Calculated properties

At the PET-OMat-S (machine-learned potential) level, BaTl2S4 (Cccm) shows a heat of formation of -0.7 eV atom⁻¹.

According to MACE-MPA-0 (machine-learned potential), MgHg3S3Te (Pmn2_1) has a heat of formation of -0.4 eV atom⁻¹.

According to HSE, Cu2ZnGeTe4 (I-4) has a heat of formation of -0.3 eV atom⁻¹.

At the optB88-vdW level, ZrVAs2 (P6_3mc) (remark: not the ground state; doubtful: it includes the strain energy of another functional's geometry) shows a heat of formation of -0.7 eV atom⁻¹.

According to vdW-DF2, In2SrF4 (I4/mmm) has a heat of formation of -3.0 eV atom⁻¹.

At the r2SCAN+SOC level, Pb4STe3 (C2/m) shows a heat of formation of -0.4 eV atom⁻¹.

At the r²SCAN level, Mg4ZnCdSe6 (C2/m) shows a heat of formation of -1.2 eV atom⁻¹.

At the r2SCAN+D3(BJ) level, KNa2SbO4 (I-42m) shows a heat of formation of -1.8 eV atom⁻¹.

According to SevenNet-0 (machine-learned potential), Sr3Y4O9 (R3) has a heat of formation of -3.2 eV atom⁻¹.

At the RPA@r2SCAN level, Hf2ZrN (Cmmm) shows a heat of formation of -1.0 eV atom⁻¹.

According to PET-OMat-S (machine-learned potential), TaGeSi (P4/mmm) has a heat of formation of -0.3 eV atom⁻¹.

At the rSCAN level, RbMgTlF4 (I4mm) (remark: doubtful: it includes the strain energy of another functional's geometry) shows a heat of formation of -3.0 eV atom⁻¹.

At the HSE level, RuAl7 (P-1) (remark: doubtful: it includes the strain energy of another functional's geometry) shows a heat of formation of -0.2 eV atom⁻¹.

At the HSE level, Ga2BNSb2 (Imm2) shows a heat of formation of 0.2 eV atom⁻¹.

According to r²SCAN, CdHgZn5S7 (R3m) has a heat of formation of -0.8 eV atom⁻¹.

At the DFT-LDA level, HfZrTa2Ge2 (I4mm) (remark: doubtful: it includes the strain energy of another functional's geometry) shows a heat of formation of -0.7 eV atom⁻¹.

According to GGA-PBEsol, BaLaCa2Pt (P4/mmm) has a heat of formation of -0.4 eV atom⁻¹.

At the rMS-RPBEl level, MgBeSi2As4 (I-4) shows a heat of formation of -0.2 eV atom⁻¹.

According to r²SCAN, HfAuNiCu (Pmmm) has a heat of formation of -0.2 eV atom⁻¹.

According to PET-MAD-S 1.6 (machine-learned potential), LiAgIn2Se3Te (P1) has a heat of formation of -0.7 eV atom⁻¹.

At the DFT-LDA level, HfMnGa (I4mm) shows a heat of formation of -0.3 eV atom⁻¹.

According to GGA-PBEsol, Sr3CaSe8 (P2) has a heat of formation of -1.3 eV atom⁻¹.

According to r²SCAN, Cs2As2TeSSe4 (P1) has a heat of formation of -0.5 eV atom⁻¹.

According to DFT-LDA, Y2PdAg (P4/mmm) has a heat of formation of -0.6 eV atom⁻¹.